{"compound": "amorphous InGaZnO4", "system": "In atom (bonded to 5 O; to 6 O without the defect; 2.90 Å from the defect) at interstitial H (charge +1; as a hydroxyl; nearest metals Zn at 2.4 Å, In at 2.7 Å, In at 2.9 Å, Zn at 2.9 Å and In at 2.9 Å)", "method": "LAK on r2SCAN geometries", "remark": "such values missed their lab check, which had only other elements; a learned potential made the glass; includes a lasting rearrangement of the glass", "quadrupole coupling C_Q of ¹¹⁵In [MHz]": 246}